Calculated properties

crystal  system  method  remark  shortest adsorbate-to-substrate H–Cu bond distance [angstrom]  shortest adsorbate-to-substrate H–Al bond distance [angstrom]
atomic H adsorbed on Al-terminated θ-CuAl2(001) precovered with 21.9 H per nm²  1.46 nm² of surface per periodic cell  rev-vdW-DF2  the surface itself rearranges  1.60  1.90